Computed values

MgBe₂Hg₉S₆Te₆ [Cm, monoclinic] by HSE12+SOC -> ΔE_mix vs. R3m BeHg₃S₂Te₂ and R3m MgHg₃S₂Te₂ -6.161 meV per atom